MgInAlO4 (Imma), +2% uniaxial strain along [001], other dimensions held by PBEsol → ⟨d_NN⟩ 1.992 Å, min. Al–1NN distance 1.942 Å, longest center-to-vertex distance in the Al coordination polyhedron 1.993 Å
CdMnSe₂ (Cm), +1.6% (010) biaxial strain, out-of-plane dimension fixed by PBEsol → ⟨d_NN⟩ 2.547 Å, min. Se–1NN distance 2.516 Å, longest center-to-vertex distance in the Se coordination polyhedron 2.666 Å
InSc2N3 (P-3m1), on the lattice of YSc2N3 by PBE → ⟨d_NN⟩ 2.305 Å, avg. NN distance at the In site (6 neighbors) 2.371 Å
MoReS₄, atomically thin sheet, under an in-plane biaxial strain of +3% by r2SCAN → ⟨d_NN⟩ 2.390 Å, thickness t measured between outermost atomic centres 3.048 Å, min. Mo–1NN distance 2.409 Å, longest center-to-vertex distance in the Mo coordination polyhedron 2.449 Å
Cd2AsCl (R3m), +2.4% biaxial strain in the (0001) plane, other dimensions held by PBEsol → ⟨d_NN⟩ 2.622 Å, min. As–1NN distance 2.532 Å, longest center-to-vertex distance in the As coordination polyhedron 2.610 Å
2H-WSSe, shear strain of +3.6% between the [0001] and [112̄0] directions by PBE+D3(BJ) → ⟨d_NN⟩ 2.449 Å, min. Se–1NN distance 2.528 Å, longest center-to-vertex distance in the Se coordination polyhedron 2.533 Å
ordered Cd₀.₂₅Zn₀.₇₅O (Pm), +3% (001) biaxial strain, out-of-plane dimension fixed by PBE → ⟨d_NN⟩ 2.060 Å, min. Cd–1NN distance 2.216 Å, longest center-to-vertex distance in the Cd coordination polyhedron 2.275 Å
W₃Mo₃B₂P₂ (Amm2), +2% (001) biaxial strain, out-of-plane dimension fixed by PBEsol → ⟨d_NN⟩ 2.266 Å, min. W–1NN distance 2.330 Å, longest center-to-vertex distance in the W coordination polyhedron 3.133 Å
4H-SiC, -3.6% (0001) biaxial strain, out-of-plane dimension fixed by PBEsol → ⟨d_NN⟩ 1.834 Å, min. Si–1NN distance 1.833 Å, longest center-to-vertex distance in the Si coordination polyhedron 1.870 Å
Heusler Ni2MnSn (Fm-3m), +1.6% biaxial strain in the (111) plane, other dimensions held by PBEsol → ⟨d_NN⟩ 2.575 Å, min. Sn–1NN distance 2.591 Å, longest center-to-vertex distance in the Sn coordination polyhedron 2.614 Å
Fe5Pt3 (Im-3m), on the lattice of Fe5Ni3 by PBE → ⟨d_NN⟩ 2.477 Å, avg. NN distance at the Pt site (8 neighbors) 2.477 Å
AlNO₄ (P3₁21), shear strain of +4.5% between the [0001] and [11̄00] directions by r2SCAN → ⟨d_NN⟩ 1.437 Å, min. O–1NN distance 1.364 Å, longest center-to-vertex distance in the O coordination polyhedron 1.377 Å